[DFT-r2SCAN] MgOs2O6 [P42/mnm], temperature: 300, grain: 50: τ_4ph⁻¹/τ_tot⁻¹ for heat-carrying modes (r2SCAN-BTE, T = 300 K) = 2.3 %, mean free path above which phonons carry half of the heat at room temperature (Boltzmann transport, r²SCAN) = 93.6 nm, fraction of bulk lattice thermal conductivity retained at a grain size of 50 nm at room temperature (r2SCAN) = 38 %